## MnPd4Cu4, (110) thin film, film thickness ~11 Å, plane indexed on the ordered lattice
DFT-HSE06 results
computed bandgap energy: 0.0 eV

## ScIrGa2 (space group P2_1/m), (001) face, 4.8 Å thick film
r²SCAN+SOC results
surface formation energy: 1.4 J m⁻²

## NbPd2 (space group I4/mmm), (110) face, 11.8 Å thick film
DFT-PBEsol results
electronic density of states near the Fermi level (within about 0.2 eV): 0.763 states/eV per atom

## MnPt6Ni5 (space group P2/m), (001) face, 6.5 Å thick film
HISS results
remark: doubtful: the cells may be in different spin or electronic states, so their differences needn't come from the stated change
net magnetic moment μ: 1.1 Bohr magnetons per atom

## Sc2AlN3 (space group I4/mmm)
DFT-HSE06 results
harmonic average of the effective mass of holes over crystal directions: 0.351 m0
Voigt–Reuss–Hill shear modulus: 174.1 GPa
Young's modulus (Voigt–Reuss–Hill average): 414.3 GPa
second-order elastic constant C11: 466.5 GPa
second-order elastic constant C12: 55.97 GPa
second-order elastic constant C13: 137.4 GPa

## ZnS2C2O6F6 (space group R-3)
HSE06+D3 results
computed E_g^dir: 8.350 eV
harmonic average of the effective mass of holes over crystal directions: 2.982 m0

## TiAlBrCl5 (space group P1)
DFT-HSE06 results
remark: doubtful: it includes the strain energy of another functional's geometry
heat of formation: -1.6 eV/atom

## SnSi3C2Ge2 (space group Fmm2), neutral antisite germanium on the tin sublattice (GeSn), 32-atom supercell
DFT-r2SCAN results
remark: doubtful: the cells may differ in a second way, such as a distortion that only some of them made, so their differences needn't come from the stated change
electronic density of states near the Fermi level (within about 0.4 eV): 0.195 states/eV per atom

## NaTl3Br4 (space group Cmmm), tellurium replacing bromine (TeBr) (next to 2 Na and 4 Tl), x_Te = 12.5%
DFT-r2SCAN results
lattice parameter a: 9.418 Å
b-axis length: 12.73 Å
c-axis length: 4.577 Å
doped-site bond distance d_avg, averaged over the 6 nearest neighbours: 3.250 Å
relative change in mean atomic volume: -1.424 %

## Ca2AgC (space group Cmcm)
DFT-r2SCAN results
electronic density of states near the Fermi level (within about 0.4 eV): 0.600 states/eV per atom

## D022 TiAl3 (space group I4/mmm), Mo substituting for Al (site 2 of 2), 1 in 27
PET-OMat-S (machine-learned potential) results
energy of substitution: 1.1 eV

## Sr2VInAl2S8 (space group P-42m)
HISS results
harmonic average of the effective mass of holes over crystal directions: 1.537 m0
Voigt–Reuss–Hill shear modulus: 19.91 GPa
Young's modulus (Voigt–Reuss–Hill average): 50.79 GPa
Γ-point frequency of the computational cell's topmost phonon branch: 493.9 1/cm
largest local magnetic moment (spin contribution): 1.855 Bohr magnetons
mixing energy relative to SrVAlS4 and SrInAlS4 in the P4/nbm structure: 2.689 meV per atom

## AlBNP (space group P3m1)
DFT-r2SCAN results
computed bandgap energy: 1.6 eV

## AgCuGeSe3 (space group Cc), (010) face, 12.1 Å thick film
DFT-HSE06 results
computed E_g^dir: 0.944 eV

## Co3Pd (space group P6_3/mmc), (0001) face, 8.2 Å thick film
DFT-PBEsol results
electron work function: 5.1 eV

## ordered Hf0.5Zr2.5In2 (space group P4/mmm), (110) face, 4.4 Å thick film
DFT-r2SCAN results
surface formation energy: 1.4 J m⁻²

## K5AgO2Cl2 (space group Cmmm)
DFT (LDA) results
computed largest gap near E_F: 1.698 eV
computed energy gap between occupied and unoccupied states: 1.698 eV

## silicon monotelluride (space group R-3m), ultrathin sheet, 3 layers thick
DFT-r2SCAN results
remark: doubtful
electron work function: 3.9 eV

## SrAu2Ag2 (space group I4/mmm), (100) face, 6.2 Å thick film
DFT-r2SCAN results
electron work function: 3.5 eV

## Bi2Te2S (space group P-1), antimony replacing bismuth (SbBi) (3-fold site), substitution level 1/12
DFT-PBEsol results
lattice parameter a: 4.303 Å
b-axis length: 6.237 Å
c-axis length: 12.00 Å
doped-site bond distance d_avg, averaged over the 3 nearest neighbours: 2.564 Å
relative change in mean atomic volume: -0.293 %

## gamma-magnesium orthogermanate, gold replacing germanium (AuGe), substitution level 1/8
DFT-HSE06 results
computed largest gap near E_F: 2.432 eV
computed energy gap between occupied and unoccupied states: 2.285 eV
total spin magnetic moment of the cell: 3 Bohr magnetons
largest local magnetic moment (spin contribution): 1.010 Bohr magnetons
experiment: Mg2GeO4 (spinel, Fd-3m): optical gap = 5.1 eV (film, spectroscopic ellipsometry)

## Sc3IrGa5 (space group P-62m), (10-10) face, 11.4 Å thick film
DFT-HSE06 results
electron work function: 3.6 eV

## CaMnSb2 (space group P4/nmm), (100) face, 10.7 Å thick film
rev-vdW-DF2 results
remark: not the ground state
electronic density of states near the Fermi level (within about 0.2 eV): 0.687 states/eV per atom
spin polarization near the Fermi level: -9.49 %
largest local magnetic moment (spin contribution): 2.763 Bohr magnetons

## NaH3O2 (space group Pbca), neutral sodium vacancy (VNa), 48-atom supercell
LC-ωPBE results
remark: doubtful: differences from other cells or methods may come from unequal k-meshes, smearings or other settings
largest local magnetic moment (spin contribution): 0.393 Bohr magnetons

## L12 TiPt3 (space group Pm-3m)
optB86b-vdW results
electronic density of states near the Fermi level (within about 0.4 eV): 0.823 states/eV per atom

## V2RhGa (space group I4/mmm), (100) face, 4.1 Å thick film
DFT-PBEsol results
remark: doubtful: the average over energy may be far from the value at the Fermi level itself, and can even change the other way
electronic density of states near the Fermi level (within about 0.2 eV): 0.916 states/eV per atom

## ordered Zr0.25Ti0.75Se2 (space group R-3m), ultrathin sheet, 2 layers thick
r²SCAN-L results
electronic density of states near the Fermi level (within about 0.2 eV): 0.155 states/eV per atom

## Mo6IrPt (space group Pm-3), iron replacing iridium (FeIr), substitution level 1/4
DFT-r2SCAN results
lattice parameter a: 4.976 Å
doped-site bond distance d_avg, averaged over the 12 nearest neighbours: 2.739 Å
relative change in mean atomic volume: -0.439 %

## SrCaAu2Sn2 (space group P-3m1), (11-20) face, 4.8 Å thick film
DFT-PBEsol results
surface formation energy: 0.8 J m⁻²

## CsZnBr3 (space group C2/m), (001) surface, 5.8 Å film
DFT-PBEsol results
ionization energy: 6.4 eV

## Pt4Cu3 (space group R3), neutral Pt vacancy (site 2 of 2), 28-atom cell
DFT-r2SCAN results
mean outward relaxation of the nearest neighbours around the defect: -0.049 Å
largest host-atom relaxation distance: 0.090 Å

## CrIr2Rh (space group I-4m2), (100) surface, 7.5 Å film
DFT-r2SCAN results
⟨d_NN⟩: 2.593 Å
slab thickness between the outermost nuclei: 5.798 Å
shortest interatomic distance: 2.540 Å